MACE-MPA-0+D3(BJ) (machine-learned potential) gives Al2BN3 in Cmc2_1, no. 36 a formation energy of -1.31 eV/atom.

PBE gives a 2D form of HfSnSe4 in C2/m, no. 12 (2-layer-thick film) a work function of 5.93 eV.

LDA predicts that the rutile tin(IV) oxide(110) surface in P4_2/mnm, no. 136 (6.7-Å-thick slab) has an electron affinity of 6.86 eV. Experimentally, SnO2 (P42/mnm) has an electron affinity of 4.3 eV.

r2SCAN predicts that the ordered Ge0.5Si0.5O2(100) surface in C2/m, no. 12 (4.4-Å-thick slab) has a theoretical band gap of 0.49 eV.

CHGNet 0.3.0 (machine-learned potential) gives the (110) surface of Mo in Im-3m (11.2 Å film) a surface energy of 1.93 J/m2. Measurements on Mo (Im-3m) find a mean surface energy of 1.96 J/m² (solid at melting point).

PBE+D3(BJ) predicts that the Mg2ZnO3(100) surface in C2/m, no. 12 (6.4-Å-thick slab) has a theoretical band gap of 2.28 eV.

mBJ predicts that a neutral vacancy on the N sublattice in Al6PN2As3 in P31m, no. 157 (36 atoms per supercell) has a theoretical gap between filled and empty levels of 0.000 eV.

PBE predicts that Al8C3Ge3 in Cm, no. 8 has a mean distance from Ge to its 4 nearest neighbours of 2.567 Å.

PBE predicts that the chalcopyrite copper indium disulfide(110) surface (5.9-Å-thick slab) has a mean distance to the nearest neighbour of 2.305 Å, a distance between the film's outermost nuclei of 4.284 Å and a shortest distance between two atoms of 2.225 Å.

PBEsol predicts that WO2 (tungsten(IV) oxide) in Cmcm, no. 63 has a density of states within about 0.4 eV of the Fermi level of 0.775 states/eV per atom.

PBE gives a 2D form of ordered GeAs0.5P0.5 a formation energy of -0.03 eV/atom.

PBE+D4 predicts that the HgIn(11-20) surface in R-3m, no. 166 (11.1-Å-thick slab) has a density of states within about 0.2 eV of the Fermi level of 0.497 states/eV per atom.